According to PBEsol on HSE06 geometries, Si on Al's site next to Si on Al's site in θ-Al2O3 [C2/m] (charge -1, spin 1/2, on the Al site with 4 O at a mean 1.77 Å and the Al site with 6 O at a mean 1.93 Å, about Cs symmetry, nucleus: Al with 6 O at 1.82 to 2.05 Å, 4.78 Å from the atom with the most spin) (remark: this charge is never the stable one; the isotropic part lacks core polarization) has an isotropic ²⁷Al hyperfine coupling a of 43.9 MHz and an axial ²⁷Al hyperfine coupling b (A∥ = a + 2b) of 1.77 MHz.